First-principles data

According to hybrid DFT (HSE06), a substitutional Be impurity at the Al site in zinc-blende aluminum monophosphide (defect charge of -1) has a radial distance R of the 4 nearest P atoms from Be of 2.23 angstrom and a radial force constant kr between Be and each of its 4 nearest P neighbours of 3.6 eV/Å².